formula  space group  system  functional  remark  result
beta-TeO2  Pbca  Sn on Te's site  r2SCAN+rVV10 with HSE06 band edges  further charges may be stable  zero-phonon line (ZPL) for hole capture at q = -2 2.30 eV; dFC (hole capture, initial charge state -2) 1.00 eV; mean energy of the phonons coupled to hole capture by a centre of charge -2 47 meV; lower bound on the HR factor for hole capture at charge -2 21.3; ΔEb (classical, nonradiative hole capture, q = -2) 0.43 eV; emission maximum assuming radiative hole capture by a center of charge -2 1.30 eV
TbCu4Ag  F-43m  (1 1 0) facet, terminated by half a plane of Cu over TbCu2Ag  DFT (r2SCAN)  -  surface relaxation Δz of the outer Cu atoms (relative to the slab center, outward positive) -0.18 Å
alpha-Al2O3  -  Ca-vacancy pair (Ca_Al–Va_Al)  hybrid DFT (HSE06)  Ca_Al–v_Al can rearrange into a lower defect  (-2/-3) triple acceptor level above the valence band 2.43 eV; (-2/-3) triple acceptor level below the conduction band 5.67 eV
Ag3Cu3P2S8  P1  Cu self-interstitial, at the chemical potential limit most favorable to the defect  r2SCAN with HSE06 band edges  further charges may be stable  defect formation energy with EF halfway between the VBM and CBM 1.62 eV
double perovskite NaNd2IrO6  -  (0 1 0) facet, terminated by O over O and Nd, from the bulk band edges  hybrid DFT (HSE06)  4f levels left out  electron affinity (EA) 3.66 eV
BiGaO3  Pcca  (100) surface, ending in half a plane of O over O and BiGa  DFT (r2SCAN)  -  surface relaxation Δz of the outer O atoms (relative to the slab center, outward positive) -0.66 Å
Ca2ZrTiSi2O10  P-1  vacant Si site, at the chemical potential limit most favorable to the defect  r2SCAN with HSE06 band edges  further charges may be stable  formation energy at the VBM for charge state -2 10.12 eV; formation energy at the VBM for charge state -3 12.30 eV; formation energy at the VBM for charge state -4 14.84 eV
Sc6MgIn  P4/mmm  (1 0 1) facet, terminated by half a plane of ScMg over 2 Sc  DFT (r2SCAN)  -  local moment on the scandium atoms nearest the surface 0.74 μ_B
Al1−xRhx (x = 0.508)  Fm-3m  random alloy  DFT (r2SCAN)  -  average Al–Al nearest-neighbor distance 2.82 Å; mean first-shell distance R for Al–Rh pairs 2.64 Å; average Rh–Rh nearest-neighbor distance 2.81 Å
Na5MnO4  Pmn21  (0 1 0) facet, terminated by 2 Na over Na  r2SCAN+U  -  E_surf 0.62 J/m2
c-BAs  -  Si-vacancy pair (Si_As–Va_As)  DFT (r2SCAN)  Si_As–v_As(-1) can rearrange into a lower defect; v_As(0) can rearrange into a lower defect  pairing energy ((Si_As-Va_As)^{-1} formed from Si_As^{-1} + Va_As^{0}, positive = bound) 0.15 eV
ordered inverse spinel Mg2TiO4  -  F atom occupying an O lattice site, Wyckoff 8d, x = 0.03, y = 0.26, z = 0.75, optimal growth conditions for forming this defect  r2SCAN with HSE06 band edges  further charges may be stable  defect formation energy with EF halfway between the VBM and CBM -1.16 eV